Calculated properties

first saddle point on the reaction path for Al–N bond rupture by HCl in water-solvated Al(OH)2(H2O)-NHAl(OH)2(H2O) (cluster model for AlN), 3 further explicit waters, etchant at 1 mol/L, its parts already together, a path on which the metal first binds the new group; at this point: Al-Cl forms; B3LYP-D4/C-PCM; Al–N(leaving group) distance: 1.930 Å; imaginary frequency (absolute value): 61 1/cm; d(Al–Cl) of the forming bond: 2.895 Å; ∠(incoming group···central atom–leaving group): 170 degrees
second transition state in the aqueous cleavage of the Al-N bond of Al(OH)2(H2O)-NHAl(OH)2(H2O) (a cluster model of AlN) by acetic acid, 3 further explicit waters, etchant at 1 mol/L, a path on which the metal first binds the new group; at this point: Al-N breaks and H transfer; B3LYP-D4/C-PCM; Al–N(leaving group) distance: 2.970 Å; imaginary frequency (absolute value): 90 1/cm
product complex of the gas-phase ligand exchange SiH(N(CH3)2)3 + AlH3 → SiH2(N(CH3)2)2 + AlH2(N(CH3)2), singlet state; ωB97X-D3(BJ); Al–N separation for the bond created by the reaction: 1.89 Å; Mayer bond index of the Al-N bond that the reaction creates: 0.74
first transition state (TS1) in the aqueous reaction of Cl⁻ with Al(OH)2(H2O)-NHAl(OH)2(H2O) (AlN model cluster, Al-N scission), 3 further explicit waters, etchant at 1 mol/L, a path on which the metal first binds the new group; at this point: Al-Cl forms; B3LYP-D4/C-PCM; Al–N(leaving group) distance: 1.913 Å; imaginary frequency (absolute value): 70 1/cm; d(Al–Cl) of the forming bond: 2.871 Å; ∠(incoming group···central atom–leaving group): 83 degrees
gaseous AlH3(N(CH3)3); PBE0-D3(BJ); Al–N(ligand) bond length at the Al centre: 2.051 Å; Al–H(ligand) bond length at the Al centre: 1.605 Å; Knizia IAO charge on the central Al atom: 0.51 e; net Bader charge on the Al center: 2.27 e
homogeneous gas-phase protolytic reaction between Al(CH3)3 and N2H4 producing Al(NH2NH)(CH3)2 and CH4; ωB97X-D3(BJ); distance between the newly bonded Al and N atoms in the first product: 1.84 Å; Al–N Mayer bond order in the first product (new bond): 1.37; q_Al (Hirshfeld, product 1): 0.52 e; new H–C bond length in the second product: 1.10 Å; Mayer bond order of the new H-C bond in the second product: 1.00
second transition state in the aqueous cleavage of the Al-N bond of [Al(OH)3-NH2]⁻ (a cluster model of AlN in an alkali) by HF2⁻, 3 further explicit waters, etchant at 1 mol/L, a path on which the metal first binds the new group; at this point: Al-N breaks; B3LYP-D4/C-PCM (remark: continuum solvation is poor at so high a charge); Al–N(leaving group) distance: 3.004 Å; imaginary frequency (absolute value): 110 1/cm
gaseous Al(NEt2)3; PBE0-D3(BJ); coordination bond length Al-N, central atom to ligand: 1.786 Å; IAO net atomic charge on the central aluminum atom: 1.12 e; q_Bader(Al), central atom: 2.43 e
reactant complex of the gas-phase ligand exchange Sn(N(CH3)2)4 + AlH3 → SnH(N(CH3)2)3 + AlH2(N(CH3)2), singlet state; ωB97X-D3(BJ); Al–N separation for the bond created by the reaction: 1.97 Å; Mayer bond index of the Al-N bond that the reaction creates: 0.58
gaseous Al(NMe3), name: (trimethylamine)aluminium; ωB97X-D3(BJ); d(Al–N): 2.230 Å
gaseous Al(NH2), name: amidoaluminium; ωB97X-D3(BJ); d(Al–N): 1.797 Å
the second transition state in the aqueous cleavage of the Al-N bond of [Al(OH)3-NH2]⁻ (a cluster model of AlN in an alkali) by HCl, 3 further explicit waters, etchant at 1 mol/L, its parts already together, a path on which the metal first binds the new group; at this point: Al-N breaks; B3LYP-D4/C-PCM; Al–N(leaving group) distance: 2.790 Å; imaginary frequency (absolute value): 126 1/cm
gaseous Al(NMe2)(OiPr)2; PBE0-D3(BJ); coordination bond length Al-N, central atom to ligand: 1.765 Å; coordination bond length Al-O, central atom to ligand: 1.686 Å; IAO net atomic charge on the central aluminum atom: 1.35 e; q_Bader(Al), central atom: 2.49 e
the first transition state in the aqueous cleavage of the Al-N bond of Al(OH)2(H2O)-NHAl(OH)2(H2O) (a cluster model of AlN) by acetic acid, 3 further explicit waters, etchant at 1 mol/L, a path on which the metal first binds the new group; at this point: Al-O forms; B3LYP-D4/C-PCM; Al–N(leaving group) distance: 1.910 Å; imaginary frequency (absolute value): 77 1/cm; d(Al–O) of the forming bond: 2.695 Å; ∠(incoming group···central atom–leaving group): 74 degrees
transition state of the gas-phase ligand exchange SiH(N(CH3)2)3 + AlH3 → SiH2(N(CH3)2)2 + AlH2(N(CH3)2), on the S = 0 spin surface; ωB97X-D3(BJ); bond-forming Al···N distance: 1.95 Å; Mayer bond order of the incipient Al···N bond: 0.61
homogeneous gas-phase protolytic reaction between Al(C2H5)3 and N2H4 producing Al(NH2NH)(C2H5)2 and C2H6; ωB97X-D3(BJ); distance between the newly bonded Al and N atoms in the first product: 1.84 Å; Al–N Mayer bond order in the first product (new bond): 1.38; q_Al (Hirshfeld, product 1): 0.50 e; new H–C bond length in the second product: 1.10 Å; Mayer bond order of the new H-C bond in the second product: 0.98
gaseous Al(NMe2)3; PBE0-D3(BJ); coordination bond length Al-N, central atom to ligand: 1.777 Å; IAO net atomic charge on the central aluminum atom: 1.19 e; q_Bader(Al), central atom: 2.43 e
the second transition state in the aqueous cleavage of the Al-N bond of Al(OH)2(H2O)-NHAl(OH)2(H2O) (a cluster model of AlN) by NH2OH (by its O), 3 further explicit waters, etchant at 1 mol/L, a path on which the metal first binds the new group; at this point: Al-N breaks; B3LYP-D4/C-PCM; Al–N(leaving group) distance: 2.909 Å; imaginary frequency (absolute value): 119 1/cm
second transition state in the aqueous cleavage of the Al-N bond of [Al(OH)3-NH2]⁻ (a cluster model of AlN in an alkali) by HF with H3O⁺, 3 further explicit waters, etchant at 1 mol/L, its parts already together, a path on which the metal first binds the new group; at this point: Al-N breaks; B3LYP-D4/C-PCM; Al–N(leaving group) distance: 3.042 Å; imaginary frequency (absolute value): 143 1/cm
intermediate in the aqueous cleavage of the Al-N bond of [Al(OH)3-NH2]⁻ (a cluster model of AlN in an alkali) by HF2⁻, 3 further explicit waters, etchant at 1 mol/L, a path on which the metal first binds the new group; at this point: with the bond whole and a new group other than water on the metal; B3LYP-D4/C-PCM (remark: continuum solvation is poor at so high a charge); Al–N(leaving group) distance: 2.074 Å; interatomic distance between Al and F in the new bond: 1.833 Å; angle θ between the newly formed bond and the bond to the leaving group (LG): 176 degrees
first activated complex formed when an aqueous H2PO4⁻ ion breaks the aluminum–nitrogen bond of the AlN model compound Al(OH)2(H2O)-NHAl(OH)2(H2O), 3 further explicit waters, etchant at 1 mol/L, a path on which the metal first binds the new group; at this point: Al-O forms; B3LYP-D4/C-PCM; Al–N(leaving group) distance: 1.898 Å; imaginary frequency (absolute value): 65 1/cm; d(Al–O) of the forming bond: 2.930 Å; ∠(incoming group···central atom–leaving group): 72 degrees
first transition state in the aqueous cleavage of the Al-N bond of Al(OH)2(H2O)-NHAl(OH)2(H2O) (a cluster model of AlN) by NH2OH (by its O), 3 further explicit waters, etchant at 1 mol/L, a path on which the metal first binds the new group; at this point: Al-O forms and H transfer; B3LYP-D4/C-PCM; Al–N(leaving group) distance: 1.952 Å; imaginary frequency (absolute value): 209 1/cm; d(Al–O) of the forming bond: 2.114 Å; ∠(incoming group···central atom–leaving group): 86 degrees
reactant complex of the gas-phase ligand exchange Ti(N(CH3)2)3Cp + AlH3 → TiH(N(CH3)2)2Cp + AlH2(N(CH3)2), singlet state; ωB97X-D3(BJ); Al–N separation for the bond created by the reaction: 2.01 Å; Mayer bond index of the Al-N bond that the reaction creates: 0.53
gaseous Al(NCO), name: (isocyanato)aluminium; ωB97X-D3(BJ); d(Al–N): 1.808 Å
gaseous Al(NCO)2, name: bis(isocyanato)aluminium; ωB97X-D3(BJ); Al–N distance (center to ligand): 1.775 Å; angle subtended at Al by two N atoms: 116 degrees
product complex of the gas-phase ligand exchange Ta((CH3)3CN)(N(CH3)2)3 + AlH3 → TaH((CH3)3CN)(N(CH3)2)2 + AlH2(N(CH3)2), singlet state; ωB97X-D3(BJ); Al–N separation for the bond created by the reaction: 1.95 Å; Mayer bond index of the Al-N bond that the reaction creates: 0.62
gas-phase reaction Al(CH3)3 + SiH3NHSiH3 → Al(N(SiH3)2)(CH3)2 + CH4, second reactant: a molecular model of an imide bridge; surface modeled: silicon nitride; ωB97X-D3(BJ); distance between the newly bonded Al and N atoms in the first product: 1.80 Å; Al–N Mayer bond order in the first product (new bond): 1.03; q_Al (Hirshfeld, product 1): 0.61 e; new H–C bond length in the second product: 1.10 Å; Mayer bond order of the new H-C bond in the second product: 1.00
gaseous Al(NCO)2⁺, singlet, cation of: bis(isocyanato)aluminium; ωB97X-D3(BJ); Al–N distance (center to ligand): 1.672 Å; angle subtended at Al by two N atoms: 180 degrees
gaseous Al(NH3)⁺, singlet, cation of: amminealuminium; ωB97X-D3(BJ); d(Al–N): 2.164 Å
second transition state in the aqueous cleavage of the Al-N bond of Al(OH)2(H2O)-NHAl(OH)2(H2O) (a cluster model of AlN) by two HF, 3 further explicit waters, etchant at 1 mol/L, its parts already together, a path on which the metal first binds the new group; at this point: Al-F forms; B3LYP-D4/C-PCM; Al–N(leaving group) distance: 1.925 Å; imaginary frequency (absolute value): 135 1/cm; d(Al–F) of the forming bond: 2.688 Å; ∠(incoming group···central atom–leaving group): 163 degrees
transition state of the gas-phase ligand exchange SiH3N(CH3)2 + Al(C2H5)3 → SiH3CH2CH3 + Al(N(CH3)2)(C2H5)2, on the S = 0 spin surface; ωB97X-D3(BJ); bond-forming Al···N distance: 1.90 Å; Mayer bond order of the incipient Al···N bond: 0.66
the gas-phase ligand exchange AlH(CH3)2 + SiH3N(CH3)2 → AlH(N(CH3)2)(CH3) + SiH3CH3; ωB97X-D3(BJ); distance between the newly bonded Al and N atoms in the first product: 1.78 Å; Al–N Mayer bond order in the first product (new bond): 1.17; q_Al (Hirshfeld, product 1): 0.53 e; new Si–C bond length in the second product: 1.87 Å; Mayer bond order of the new Si-C bond in the second product: 1.10; q_Hirshfeld(Si) in product 2: 0.31 e